DFT results

| compound | symmetry | theory | thermopower S (undoped, a direction, 600 K) [uV/K] | thermopower S (undoped, a direction, 900 K) [uV/K] | intrinsic c-axis thermopower at 600 K [uV/K] | intrinsic c-axis thermopower at 900 K [uV/K] |
|---|---|---|---|---|---|---|
| hexagonal Al₃BC | No. 194 | HSE06 + spin-orbit coupling | -217 | -137 | -793 | -602 |